Computed values

r2SCAN+rVV10 gives the band of the bend of OH bonded to two Hf and Mo (the lower in wavenumber of 2 such; one mode per cell) at the reacting site after the step Mo(CO)6 → Mo(CO)5* + CO on hydroxylated m-HfO2(-111) with 2.3 terminal and 2.3 bridging OH groups per nm² (1.3 nm² per periodic cell) (remark: not checked against measurements; the product may have lower forms) an infrared intensity (per cell, field normal to the surface) of 2.2 km/mol. PBE0-D3(BJ) gives gaseous Sb(iPr)Cl2 a Sb-C distance (centre to ligand) of 2.170 Å, a Sb-Cl distance (centre to ligand) of 2.352 Å, an intrinsic atomic orbital charge on the central Sb of 0.94 e and a Bader charge on the central Sb of 1.38 e.